interstitial H near the interface of HfO2 on Ge(001), 0.2 Å into the Ge from interface 1, the upper (001) face of Ge against HfO2, bonded to 1 O at charge +1, bonded to 1 O at charge -1, Fermi level at the VBM of Ge, against H2 molecules by HISS (remark: one site in one model; its rebonding leaves an atom further out short of a bond; not checked against measurements) → E$_f$ (q = 0) 1.14 eV
cyclopentadienyl complex Al(CH$_3$CH(CH$_2$)CH$_3$)2Cp adsorbed on the Al-terminated (10$\bar{1}$1) surface of Ni$_2$Al$_3$ by RPBE//rev-vdW-DF2 (remark: the same calculation in rev-vdW-DF2 missed its lab check; an adsorbate's ring lies on the surface, and has nearly left its metal) → formation energy E$_f$ with respect to Al(CH$_3$CH(CH$_2$)CH$_3$)2Cp(g) -0.12 eV, formation energy w.r.t. Al(s) + CH$_4$(g) + H$_2$(g) 12.74 eV